With DFT (r2SCAN), we obtain for a complex of a Hf vacancy and a H interstitial in monoclinic HfO2 (charge -1, at a 3-fold site of O, C1 symmetry, local vibrational mode: the 2nd highest of 3, shared by the defect's O and H) (remark: the structure may be metastable in r2SCAN; the structure changed as it relaxed) a share of the mode's kinetic energy (on the defect's O) of 0.34, a share of the mode's kinetic energy (on the defect's H) of 0.32, a share of the mode's kinetic energy (on an O 1.47 Å from the defect's O) of 0.26 and a share of the mode's kinetic energy (on an O 0.97 Å from the defect's H) of 0.06. Calculations on CH3NH* → CH3* + NH* on Si-terminated tetragonal WSi2(112) with rev-vdW-DF2 (remark: the surface itself rearranges) yield a C-N distance in the transition state (breaking bond) of 2.10 Å, a magnitude of the transition state's imaginary frequency (rigid slab) of 565 cm-1, a net Bader charge on the adsorbate in the transition state of -1.21 e and a zero-point correction to the forward barrier of -0.12 eV. Calculations on monoclinic P21/c Hf0.5Zr0.5O2 co-doped with Gd (6.25%) and Ta (6.25%) on the cation sublattice (stress-free, one quasi-random Hf14Zr14Gd2Ta2O64 cell) with r2SCAN+rVV10 yield a mean Born effective charge of Gd of 4.01 e, a mean Born effective charge of Hf of 5.19 e, a mean Born effective charge of Zr of 5.28 e, a mean Born effective charge of Ta of 6.27 e and a mean Born effective charge of O of -2.61 e. Calculations on Mo(110) with adsorbed CHCCHCHCHO with r2SCAN+rVV10//rev-vdW-DF2 (remark: the same calculation in rev-vdW-DF2 missed its lab check) yield an adsorption energy (negative if bound) of -6.79 eV and a formation energy (against CH4(g), H2O(g) and H2(g)) of 3.34 eV. With LAK on r2SCAN geometries, we obtain for an In atom (bonded to 4 O and 1 H; to 5 O without the defect; 1.93 Å from the defect) at an O vacancy holding two H (charge +2; as one H on metal and a hydroxyl; the missing O was bonded to 1 In and 3 Zn; nearest metals In at 2.0 Å, Zn at 2.1 Å, Zn at 2.3 Å, Zn at 2.8 Å and Zn at 3.1 Å) in In-Ga-Zn oxide (amorphous, 3:1:1 metal atomic ratio) (remark: such values missed their lab check, which had only other elements; a learned potential made the glass) a quadrupole coupling C_Q of ¹¹⁵In of 80 MHz. Calculations on PF* dissociation into F* and P* on the Si-terminated (10-11) surface of hexagonal MoSi2 with r2SCAN+rVV10//rev-vdW-DF2 (remark: the same calculation in rev-vdW-DF2 missed its lab check) yield an activation barrier from the adsorbed reactant of 0.52 eV. With r2SCAN ΔSCF on r2SCAN+rVV10 geometries, we obtain for a Si atom (in C4H12NSi; bonded to 2 H and N, and to N of the surface) of the adsorbed product of the step N-H* + SiH2(NEt2)2 → N-SiH2(NEt2)* + HNEt2 on β-Si3N4(0001) surface with 6.0 NH2 and 6.0 NH groups per nm² (coverage 0.67 per nm²) (remark: its lab check passed, but had no case like this; the product may have lower forms) a core-level Si 2p3/2 binding energy (from the vacuum level of the adsorbate-free surface, calibrated to one measured line) of 105.02 eV, a core-level Si 2p3/2 binding-energy shift (relative to the substrate's own line) of 0.35 eV, an initial-state part of the Si 2p3/2 shift (relative to the substrate's own line) of -0.08 eV and a final-state (screening) part of the Si 2p3/2 shift (relative to the substrate's own line) of 0.43 eV. With r2SCAN+rVV10, we obtain for adsorbed SiHCl3 on the clean p(2×2)-reconstructed Si0.5Ge0.5(100) surface with buckled dimers (coverage 0.82 per nm², intact) (remark: this method missed its lab check; one random arrangement of the alloy; at best metastable, as a reacted form is lower in r2SCAN+rVV10) an adsorption energy (negative if bound) of -0.45 eV.